First-principles data

| Compound | Space group | Method | Result |
|---|---|---|---|
| Y$_3$Ga$_5$S$_{12}$ | Ia$\bar{3}$d, no. 230 | r2SCAN meta-GGA | minimum gallium–sulfur bond distance d$_{min}$ 2.27 Å; minimum yttrium–sulfur bond distance d$_{min}$ 2.86 Å |
| Hf2CP | P63/mmc | r2SCAN meta-GGA | ħω_p 4.57 eV; square root of the mean-square Fermi velocity 5.70 ×10⁵ m/s; product of electrical resistivity ρ and carrier mean free path λ 13.8 ×10⁻¹⁶ Ω m²; minimum plasma frequency 2.22 eV; ω$_p$,max 5.37 eV; ρλ product along the best axis 9.96 ×10⁻¹⁶ Ω m² |